{"formula": "Ni at the Σ13 (431)[-111] symmetric tilt grain boundary in bcc Mo", "case": "most stable solute configuration, Γ = 1/1.01 atoms/nm²", "xc": "r²SCAN", "shortest Ni-Mo distance from the solute [Å]": 2.43, "Bader charge of the Ni solute [e]": -0.69, "Voronoi volume of the Ni solute [Å³]": 14.8}